Calculated properties

| compound | space group | functional | remark | electron band mass [m0] | lab value |
|---|---|---|---|---|---|
| TlMnF3 | Pm-3m, #221 | r²SCAN | - | 0.48 | - |
| Sn2ZrHfO6 | P4/mmm | mBJ | doubtful | 0.32 | - |
| KYHf2O6 | P4/mmm | TPSS | - | 0.51 | - |
| zinc-blende GaN | F-43m | LDA | - | 0.16 | electron mass 0.15 m_e (zincblende) |